Task: estimate the DFT (PBEsol) result for Ga2PSb [P3m1] (at the lattice parameters of In2PSb).
Answer: avg. NN distance r_NN 2.596 Å and mean distance d_avg of the 4 nearest atoms from the Ga site 2.688 Å

Task: estimate the DFT (PBEsol) result for MgZnO2 [C2] (+1.5% uniaxial strain along [010], other dimensions held).
Answer: avg. NN distance r_NN 1.980 Å, minimum first-shell coordination distance d_min of Mg 1.975 Å and maximum first-shell Mg–neighbour separation r_max 1.986 Å

Q: What does PBE+D3(BJ) give for NbWS4 [P-6m2] (+1.12% shear strain between [1-100] and [11-20])?
A: The avg. NN distance r_NN is 2.431 Å, the minimum first-shell coordination distance d_min of W is 2.416 Å and the maximum first-shell W–neighbour separation r_max is 2.425 Å.

Q: What does r2SCAN meta-GGA give for Mg6WTeO12 [R-3] (at the lattice parameters of Mg6TeSeO12)?
A: The avg. NN distance r_NN is 1.935 Å and the mean distance d_avg of the 6 nearest atoms from the W site is 1.918 Å.

Task: estimate the DFT (PBE) result for Mg2Sn [Fm-3m] (at the lattice parameters of Mg2Pb).
Answer: avg. NN distance r_NN 2.994 Å and mean distance d_avg of the 8 nearest atoms from the Sn site 2.994 Å

Task: estimate the DFT (PBEsol) result for tetragonal PbTiO3 [P4mm] (-1.5% biaxial strain in the (110) plane, other dimensions held).
Answer: avg. NN distance r_NN 1.999 Å, minimum first-shell coordination distance d_min of Pb 2.518 Å and maximum first-shell Pb–neighbour separation r_max 2.769 Å

Task: estimate the DFT (PBE) result for cubic PbHfO3 [Pm-3m] (remark: doubtful).
Answer: avg. NN distance r_NN 2.248 Å and mean distance d_avg of the 6 nearest atoms from the Hf site 2.076 Å

Task: estimate the r2SCAN meta-GGA result for CSiO4 [I41md] (+2.4% uniaxial strain along [110], other dimensions held).
Answer: avg. NN distance r_NN 1.418 Å, minimum first-shell coordination distance d_min of C 1.160 Å and maximum first-shell C–neighbour separation r_max 1.160 Å

Q: What does DFT (PBE) give for W3N8 [Cmmm] (+1% biaxial strain parallel to (100), zero out-of-plane strain)?
A: The avg. NN distance r_NN is 1.980 Å, the minimum first-shell coordination distance d_min of W is 1.971 Å and the maximum first-shell W–neighbour separation r_max is 2.264 Å.

Task: estimate the DFT (PBEsol) result for a nanosheet of InGaSSe (biaxial strain ε_∥ = +0.75%).
Answer: avg. NN distance r_NN 2.501 Å, vertical height h between the lowest and highest atoms 4.991 Å, minimum first-shell coordination distance d_min of Ga 2.404 Å and maximum first-shell Ga–neighbour separation r_max 2.608 Å

Q: What does DFT (PBE) give for CuInO2 [R3m] ([11-20] axis strained by +1.5%, remaining dimensions unchanged)?
A: The avg. NN distance r_NN is 2.070 Å, the minimum first-shell coordination distance d_min of In is 2.120 Å and the maximum first-shell In–neighbour separation r_max is 2.148 Å.

Task: estimate the DFT (PBE) result for a nanosheet of In2TaNbP4Cl4.
Answer: avg. NN distance r_NN 2.490 Å, vertical height h between the lowest and highest atoms 3.120 Å, unit-cell edge length a 7.298 Å, b lattice parameter 13.78 Å and average distance from the Cl site to its first coordination shell 2.709 Å

Task: estimate the r2SCAN meta-GGA result for Sn4SSe3 [Pmmm] (on the lattice of Ge4SSe3).
Answer: avg. NN distance r_NN 2.765 Å and mean distance d_avg of the 6 nearest atoms from the Sn site 2.784 Å

Q: What does DFT (PBE) give for Ti2Pd2GeSi [Pmn21] (at the lattice parameters of Ti2Ni2GeSi)?
A: The avg. NN distance r_NN is 2.403 Å and the mean distance d_avg of the 12 nearest atoms from the Pd site is 2.679 Å.

Q: What does r2SCAN meta-GGA give for a nanosheet of In3GaSe3S (biaxial strain ε_∥ = -0.75%)?
A: The avg. NN distance r_NN is 2.535 Å, the vertical height h between the lowest and highest atoms is 5.385 Å, the minimum first-shell coordination distance d_min of In is 2.563 Å and the maximum first-shell In–neighbour separation r_max is 2.774 Å.

Task: estimate the DFT (PBEsol) result for Na2BiNbO6 [R3] (at the lattice parameters of Na2TaNbO6).
Answer: avg. NN distance r_NN 2.026 Å and mean distance d_avg of the 6 nearest atoms from the Bi site 2.074 Å

Task: estimate the DFT (PBEsol) result for Ni7Al2Pb2 [P-6m2] (on the lattice of Ni7Al2Ge2).
Answer: avg. NN distance r_NN 2.321 Å and mean distance d_avg of the 10 nearest atoms from the Pb site 2.563 Å

Task: estimate the DFT-LDA result for a nanosheet of CeTe3 (biaxial strain ε_∥ = -1%).
Answer: avg. NN distance r_NN 3.097 Å, vertical height h between the lowest and highest atoms 8.964 Å, minimum first-shell coordination distance d_min of Te 3.032 Å and maximum first-shell Te–neighbour separation r_max 3.235 Å

Q: What does DFT (PBEsol) give for CoPt [P-6m2] (at the lattice parameters of CoCu)?
A: The avg. NN distance r_NN is 2.456 Å and the mean distance d_avg of the 12 nearest atoms from the Pt site is 2.489 Å.

Task: estimate the DFT (PBEsol) result for ZrHf3Si4 [Pmm2] (at the lattice parameters of ZrTi3Si4).
Answer: avg. NN distance r_NN 2.646 Å and average distance from the Hf site to its first coordination shell 2.772 Å

Task: estimate the rVV10 result for InPbAsI2 [P-6m2] (on the lattice of YPbAsI2).
Answer: avg. NN distance r_NN 3.088 Å and mean distance d_avg of the 3 nearest atoms from the In site 2.682 Å

Q: What does DFT (PBEsol) give for LiAu6Cd [P4/mmm] (+4.5% shear strain between [110] and [001])?
A: The avg. NN distance r_NN is 2.797 Å, the minimum first-shell coordination distance d_min of Li is 2.772 Å and the maximum first-shell Li–neighbour separation r_max is 2.870 Å.

Task: estimate the r2SCAN+D3(BJ) result for InGa7Se8 [P3m1] (+2.4% shear strain between [1-100] and [0001]).
Answer: avg. NN distance r_NN 2.468 Å, minimum first-shell coordination distance d_min of In 2.591 Å and maximum first-shell In–neighbour separation r_max 2.606 Å

Q: What does DFT (PBEsol) give for MgTi4O8 [R-3m] (+1.5% biaxial strain in the (0001) plane, other dimensions held)?
A: The avg. NN distance r_NN is 2.009 Å, the minimum first-shell coordination distance d_min of Mg is 2.169 Å and the maximum first-shell Mg–neighbour separation r_max is 2.169 Å.